Calculations on a free-standing [110] NW (diameter 1.36 nm) of Al3Zr (zirconium trialuminide) [I4/mmm] (D023 structure, 48 atoms per repeat, as Al36Zr12) with DFT-r2SCAN (remark: magnetic here, unlike the bulk, perhaps spuriously; functionals differ widely on its moments; its moments gain little, and may vanish with more k-points) yield a largest local magnetic moment on any atom of 0.37 Bohr magnetons, a lowest site magnetic moment (largest moment taken as positive) of -0.10 Bohr magnetons and a sum of local magnetic moments per 48-atom cell of 1.12 Bohr magnetons.
With DFT-r2SCAN, we obtain for a free-standing [100] NW (diameter 0.99 nm) of TaN (tantalum mononitride) [Fm-3m] (32 atoms per repeat, as Ta16N16) (remark: magnetic here, unlike the bulk, perhaps spuriously; functionals differ widely on its moments) a largest local magnetic moment on any atom of 0.14 Bohr magnetons, a lowest site magnetic moment (largest moment taken as positive) of -0.03 Bohr magnetons and a sum of local magnetic moments per 32-atom cell of 1.59 Bohr magnetons.
With DFT-r2SCAN, we obtain for a free-standing [110] NW (diameter 1.18 nm) of OsSi (osmium monosilicide) [Pm-3m] (36 atoms per repeat, as Os18Si18) (remark: magnetic here, unlike the bulk, perhaps spuriously; functionals differ widely on its moments; its moments gain little, and may vanish with more k-points) a largest local magnetic moment on any atom of 0.33 Bohr magnetons, a lowest site magnetic moment (largest moment taken as positive) of -0.33 Bohr magnetons and a sum of local magnetic moments per 36-atom cell of 0.60 Bohr magnetons.
With DFT-r2SCAN, we obtain for decohesion between adjacent (100) planes in TiAl3 (titanium trialuminide) [I4/mmm] (D022 structure, cut between atomic planes 1.91 Å apart, with Ti and Al outermost on both sides) (remark: r2SCAN probably overstates the clean faces' magnetism) a largest site magnetic moment with the two halves pulled rigidly apart by 0.8 Å of 0.26 Bohr magnetons, a largest site magnetic moment with the two halves pulled rigidly apart by 1.05 Å of 0.36 Bohr magnetons, a largest site magnetic moment with the two halves pulled rigidly apart by 1.4 Å of 0.51 Bohr magnetons, a largest site magnetic moment with the two halves pulled rigidly apart by 1.9 Å of 0.61 Bohr magnetons, a largest site magnetic moment with the two halves pulled rigidly apart by 2.6 Å of 0.53 Bohr magnetons and a largest site magnetic moment with the two halves pulled rigidly apart by 3.6 Å of 0.38 Bohr magnetons.
With RPBE on rescaled PBEsol geometries, we obtain for a free-standing 1.73 nm thick (100) film of Ni [Fm-3m] (10 atomic layers) (remark: a lower magnetic state may have been missed) a largest local magnetic moment on any atom of 0.74 Bohr magnetons, a lowest site magnetic moment (largest moment taken as positive) of 0.64 Bohr magnetons and a sum of local magnetic moments per 10-atom cell of 6.74 Bohr magnetons.
Calculations on brittle cleavage on a (100) plane containing an interstitial hydrogen layer in Mo (molybdenum) [Im-3m] (5.03 H per nm² or 1 per 2 primitive cells of the plane, neutral cell, cut between atomic planes 1.58 Å apart) with DFT-r2SCAN (remark: r2SCAN probably overstates the clean faces' magnetism) yield a largest site magnetic moment with the two halves pulled rigidly apart by 2.2 Å of 0.53 Bohr magnetons and a maximum atomic moment m_max in the large-separation limit of rigid cleavage of 0.52 Bohr magnetons.